Calculations on an In atom (bonded to 4 O and 1 H; to 4 O without the defect; 2.15 Å from the defect) at an O vacancy with one H 2.2 Å away (charge -1; as H on metal; the missing O was bonded to 2 Ga and 1 Zn; the metals nearest to the vacant site are Ga at 1.6 Å, Zn at 1.7 Å, Ga at 2.7 Å, Zn at 3.1 Å and Zn at 3.2 Å) in a-In–Ga–Zn–O with cation ratio In:Ga:Zn = 1:1:2 with HSE06 on r2SCAN geometries (remark: such values missed their lab check, which had only other elements; a learned potential made the glass; metals trap two of the electrons, and in HSE06 such forms are almost never as stable as charge +1; includes a lasting rearrangement of the glass; the sign means little, as η is near 1) yield a nuclear quadrupole interaction constant C_Q(¹¹⁵In) of -223 MHz.
With r2SCAN+rVV10, we obtain for a ferroelectric Pca2_1 ZrO2(111) film sandwiched between Ru(0001) electrodes under short-circuit conditions (6 cation planes thick, hcp Ru strained to fit the film, abrupt single-domain model, polarization counted from cubic fluorite, with 1/2 O removed for each outermost cation at its top interface, polarized away from the top interface, at the interface that the polarization points toward) (remark: not checked against measurements) an O(film)–Ru(electrode) contacts per unit interface area of 6.6 per nm², a minimum distance between O in the film and Ru in the electrode of 2.03 Å, an average O(film)–Ru(electrode) contact distance of 2.09 Å, a Zr(film)–Ru(electrode) contacts per unit interface area of 30.6 per nm², a minimum distance between Zr in the film and Ru in the electrode of 2.96 Å and an average Zr(film)–Ru(electrode) contact distance of 3.34 Å.
Calculations on O trapped at a vacancy of N in WN (Pm-3m) with RPBE on rescaled r2SCAN geometries (remark: not checked against measurements; the lowest interstitial has a host atom off its site, which may take a high barrier to reach; in the undisturbed crystal it would dissolve less, bind to vacancies much more strongly and perhaps move faster) yield a common logarithm of the vacancy content per matrix atom that puts half of the O in O–vacancy complexes at 100 °C of -42.8, a common logarithm of the vacancy content per matrix atom that puts half of the O in O–vacancy complexes at 400 °C of -23.6 and a common logarithm of the vacancy content per matrix atom that puts half of the O in O–vacancy complexes at 800 °C of -14.7.
Calculations on the thermal ALD cycle Ru3(CO)12 / purge / (CH3)3CNH2 / purge for Ru on Ru(0001) (doses: 10 Pa for 2 s then 100 Pa for 10 s, with 5 s purges) with a mean-field microkinetic model on rev-vdW-DF2 (worse than guessing on published processes) (remark: this model missed its lab check; the model has no sink for the precursor's carbon, so any that stays limits growth; unlimited, CVD-like growth from an endless supply of gas, with solid C favoured) yield a net per-cycle Ru growth at 200 °C of 120 atoms/nm².
Calculations on ZrO2 (polar orthorhombic Pca2₁) doped with Sc on 12.5% of the cation sublattice and charge-balanced by vacancies on 3.12% of O sites ((111) film with ε_xx = ε_yy = 0% in the film plane, one quasirandom Zr28Sc4O62 supercell, monodomain, index 1 for the long axis, index 3 for the polarization direction relative to fluorite) with PBEsol (remark: not checked against measurements) yield a stress-form piezoelectric constant (e31) of 1.24 C/m², a stress-form piezoelectric constant (e32) of -1.42 C/m², a stress-form piezoelectric constant (e15) of 0.07 C/m² and a stress-form piezoelectric constant (e24) of 0.90 C/m².
Calculations on P substituting for Si at the coincidence interface of tetragonal WSi2(110) with Si-terminated 3C-SiC(111) (substituting on the most compressed Si site, one solute atom per 0.71 nm², matched at 4:9 surface cells, rotated by 0.2°, SiC strained by -1.7% and -2.5%) with r2SCAN (remark: not checked against measurements; an idealized interface, with no sites tried inside the SiC) yield a segregation energy relative to a substitutional site in bulk WSi2 (negative = favorable segregation) of -0.69 eV.
Calculations on the band of the C-H stretch of CH3 bonded to Mo and Si (the 2nd highest in wavenumber of 3 such; one mode per cell) at the reacting site before the step F* + SiMe3* → SiMe3F (earlier: SiMe3F dissociates at its bond to F) on bare Mo(110) (1.1 nm² cell) with PBEsol yield a mean length of the bonds involved in the stretch of 1.144 Å.
Calculations on the thermal ALD cycle WO2Cl2 → purge → Si2H6 → purge for WSi2 on Si-terminated WSi2(112) of the tetragonal phase (doses: 10 Pa for 2 s then 100 Pa for 10 s, with 5 s purges) with a mean-field microkinetic model on rev-vdW-DF2 (worse than guessing on published processes) (remark: this model missed its lab check; some by-products' volatility is assumed; saturation is unsure, as dense layers rebuild the surface; no growth of WSi2, with solid SiO2 favoured; that may be false, as this functional puts deposition too far uphill) yield a net per-cycle Si growth at 200 °C of 0.00 atoms/nm² and a net per-cycle W growth at 200 °C of 0.00 atoms/nm².
Calculations on a K interstitial (K_i) in bixbyite Dy2O3 (chemical potentials referenced to the elemental phases) with rev-vdW-DF2 with HSE06 band edges (remark: a lower state may be missing; the guest's 4f shell is frozen; not checked against measurements) yield a formation energy with the Fermi level at midgap of 2.09 eV and a stable charge state q at midgap E_F of 1 e.
Calculations on interstitial In near the interface of amorphous HfO2 on amorphous In3GaZn2O8 (5.3 Å into the amorphous HfO2 from interface 1, bonded to 6 O at charge +3, bonded to 1 Hf + 4 O at charge +1) with HSE06 (remark: one site in one model; includes a wider rearrangement of the stack; the defect moves or rebonds away from this site; not converged with the cell's size; its depth differs with its charge; this method missed its lab check) yield a spacing of the (q/q−1) and (q+1/q) charge transition levels, U_eff = ε(q/q−1) − ε(q+1/q), at q = +2 of -0.58 eV.
With HSE06, we obtain for Hf on Zr's site next to interstitial O in monoclinic ZrO2 (P21/c) (charge -1, spin 1/2, about C1 symmetry, nucleus: O with 3 Zr at 2.05 to 2.16 Å, 2.51 Å from the atom with the most spin) (remark: this charge is never the stable one; the sign means little, as η is near 1) an oxygen-17 quadrupole coupling constant (QCC) of 0.94 MHz and an asymmetry parameter η of 0.98.
Calculations on a Pd atom occupying a Ga lattice site (PdGa) in zincblende GaAs (No. 216) (charge -1, spin 1, about C3v symmetry, nucleus: Pd with 4 As at 2.44 to 2.46 Å, part of the defect and with the most spin) with PBEsol on HSE06 geometries (remark: transition-metal guests' couplings missed their lab check; the ground state is unsure; sensitive to the k-mesh; the orbital term is left out, and may be large) yield an isotropic hyperfine constant a_iso of palladium-105 of 11.0 MHz and a ¹⁰⁵Pd axial hyperfine constant b (with A∥ = a + 2b) of 8.62 MHz.
Calculations on the gas-phase ion-pair formation e⁻ + AsH(NEt2)2 → As(NEt2)2⁺ + H⁻ + e⁻ with B2GP-PLYP-D3(BJ)//ωB97X-D3(BJ) (remark: not checked against measurements) yield a thermochemical onset at 0 K of 7.75 eV.
Calculations on the reaction Ir(C2H4)2(Cp)* → Ir(cyclo[CCHCHCHCH])(C2H4)2* + H* on Ir(211) precovered with 1.6 (Cp) per nm² (periodic surface cell of 1.82 square nanometres) with rev-vdW-DF2 (remark: this method missed its lab check on clean surfaces' barriers; an adsorbate's ring lies on the surface, and has nearly left its metal) yield a forward barrier E_a,fwd, referenced to the adsorbed reactant of 0.45 eV.
With LDA, we obtain for monoclinic (P21/c) Hf0.5Zr0.5O2 with K on 6.25% of the cation sites and compensating vacancies on 4.69% of the O sites (stress-free, one quasi-random Hf15Zr15K2O61 cell) (remark: not checked against measurements; a more distorted form of the stress-free polar phase is lower) a total energy difference with respect to the polar Pca2_1 polymorph of -29.6 meV per formula unit.
With transition-state theory on rev-vdW-DF2//r2SCAN+rVV10, we obtain for the reaction Cl* + H* → HCl(g) (recombinative desorption) at the two atoms of one dimer (Ge-Cl and Sn-H) on otherwise Cl-covered Ge(001)-2×1 (2.56 nm² cell) (remark: r2SCAN+rVV10 missed its lab check on barriers) a log10 of k in 1/s for the activated step at a temperature of 300 °C of 3.6, a log10 of k in 1/s for the activated step at a temperature of 400 °C of 5.0 and a log10 of k in 1/s for the activated step at a temperature of 500 °C of 6.0.
With r2SCAN-D4/SMD//B3LYP-D4, we obtain for Si–O scission (cluster: Si(OSiH3)(CH3)2-OSiH3, model for: low-k OSG, etchant: aq. H2F3⁻) (3 additional explicit water molecules, 1 M etchant, associative mechanism) (remark: this method missed its lab check; the change with temperature is unreliable; a lower path may exist) a log10 of the Eyring rate constant per bond (s⁻¹) at 80 °C and 1 M etchant of 0.7.
Calculations on a 4-atom Zn nanocluster on a single-layer 1T-HfS2 nanosheet (lowest-energy flat-lying configuration) with r2SCAN+rVV10 yield a shortest Zn-Zn internuclear distance in the cluster of 2.35 Å, a shortest adsorbate–S(surface) distance of 2.32 Å, a Q_Bader of the cluster of 1.33 e, a m_s of the cluster (Hirshfeld, net) of 0.0 μB and a cluster adhesion energy referenced to the unrelaxed gas-phase cluster in its supported shape (positive means bound) of 3.36 eV.
With RPBE, we obtain for tungsten at the coincidence-lattice interface of iridium (111) with the nitrogen-terminated (111) face of TiN (areal solute density 1/1.02 nm⁻², commensurate 16:13 surface cells, θ = 13.9°, ε(TiN) = 0.8%, 0.8%) (remark: the same calculation in r2SCAN missed its lab check; an idealized interface, with no sites tried inside the TiN) a ΔW_sep per solute atom (Rice-Wang), solute on the Ir fracture surface, negative for embrittlement of -0.24 eV.
With TASK, we obtain for an O vacancy near the interface of amorphous SiO2 on β-Ga2O3(-201) (1.7 Å into the β-Ga2O3 from interface 2, at a site bonded to 3 Ga) (remark: one site in one model; a nearby site is lower; a lower state of another sort isn't counted; not converged with the cell's size; the same calculation in HSE06 missed its lab check) an ε(+2/0) − E_VBM(β-Ga2O3) of 2.31 eV.
With PBEsol, we obtain for Cl diffusion along the Σ17 (410)[001] symmetric tilt grain boundary in fcc Cu (remark: the same calculation in r2SCAN missed its lab check; may depend on the cell's width) a chlorine interstitial or interstitialcy migration barrier in the [001] direction of 0.76 eV.
Calculations on a He interstitial (He_i) in cubic AuAl2 (No. 225) (most favorable position, He surrounded by 8 Al and 6 Au atoms) with r2SCAN yield a He vibrational energy ħω (lowest of three modes, frozen host lattice) of 60 meV, a second-lowest of the three local vibrational mode energies of He (host atoms fixed) of 60 meV and a vibrational quantum hν of He in a rigid host (stiffest of three modes) of 60 meV.
Calculations on the reaction N-SiHCl2* + NH2 → N-SiHCl(NH2)* + Cl (ligand's substitution by a radical; following N-H* + SiHCl3 → N-SiHCl2* + HCl; the grafted Si is bonded to one NH of the surface) on β-Si3N4(0001) with mixed NH2 (6.0 per nm²) and NH (6.0 per nm²) termination (1.50 nm² simulation cell) with r2SCAN+rVV10 (remark: not checked against measurements; a barrierless path may exist; a higher saddle may lie on the way; a lower path may exist) yield an apparent barrier referenced to separated reactants of 0.11 eV, a backward barrier from the adsorbed products of 1.14 eV and an energetic span of the reaction path, desorption included (largest rise from any state to a later one) of 1.26 eV.
Calculations on an F atom (bonded to Ta, and to Ni of the surface) of intact adsorbed TaF5 on clean NiSi(010) slab (Miller indices referred to the Pnma cell with b shortest) (coverage = 0.89/nm2) with PBEsol ΔSCF on r2SCAN+rVV10 geometries (remark: its lab check passed, but had no case like this; the thin slab distorts; the surface is metastable, as it has a lower form; partly dissociated, with a bond stretched by over 18%; at best metastable, as a reacted form is lower) yield a F 1s BE (vs. E_F, one-point calibration to experiment) of 685.02 eV.